Calculated properties

Ta4Os2NiPdSn4 (space group I-4) (-1.5% equibiaxial strain in (001)) was studied in r²SCAN (remark: doubtful), where its hole effective mass mh* harmonically averaged over directions equals 5.867 m₀.
Within GGA-PBEsol, NaIn3As2S2 (space group P-4m2) is found to have a hole effective mass mh* harmonically averaged over directions of 0.138 m₀, a VRH shear modulus G of 15.46 GPa, an E_Hill of 41.52 GPa, a C11 of 82.49 GPa and a C12 of 19.09 GPa.
Within SCAN+rVV10, Sr2CdZnO2Se2 (space group P3m1) is found to have a hole effective mass mh* harmonically averaged over directions of 0.469 m₀.
CsMg2Cd2As3 (space group P-4m2) was studied in r²SCAN, where its hole effective mass mh* harmonically averaged over directions equals 0.443 m₀, its VRH shear modulus G equals 18.68 GPa, its E_Hill equals 46.52 GPa, its C11 equals 79.57 GPa and its C12 equals 14.00 GPa.
Within r2SCAN+SOC, C4H7BrClNS2 (space group Cc) (remark: doubtful) is found to have a hole effective mass mh* harmonically averaged over directions of 6.819 m₀.
Within GGA-PBEsol, K2CAs2 (space group C2/m) is found to have a hole effective mass mh* harmonically averaged over directions of 0.969 m₀.
PbBeZn2S4 (space group P3m1) (in the PbBeZn2Se4 lattice) was studied in GGA-PBEsol (remark: doubtful: the gap is so narrow that the bands may be inverted), where its hole effective mass mh* harmonically averaged over directions equals 0.511 m₀.
Within HSE06+D3(BJ), C26H18Se2 (space group P-1) (at 0.5 GPa) (remark: doubtful) is found to have a hole effective mass mh* harmonically averaged over directions of 3.213 m₀.
MgMoO4 (space group C2/c) was studied in r2SCAN+rVV10 (remark: doubtful), where its hole effective mass mh* harmonically averaged over directions equals 1.452 m₀.
Ge4SSe3 (space group Pm) (-2% [010] uniaxial strain) was studied in LDA (remark: doubtful: it relaxed to a cell whose proportions differ from the given one's by over 8%), where its hole effective mass mh* harmonically averaged over directions equals 0.352 m₀, its E(ε) − E(0) equals 1.806 meV/atom and its uniaxial stress (tension positive) equals -1.343 GPa.
Within PBEsol+D3, Mg3Cd3S4Se2 (space group P3m1) is found to have a hole effective mass mh* harmonically averaged over directions of 0.473 m₀.
Within r2SCAN+D3(BJ), C14H12O8S4 (space group P-1) (+1.2% [100] uniaxial strain) is found to have a hole effective mass mh* harmonically averaged over directions of 2.203 m₀, an E(ε) − E(0) of 0.024 meV/atom and a uniaxial stress (tension positive) of 0.196 GPa.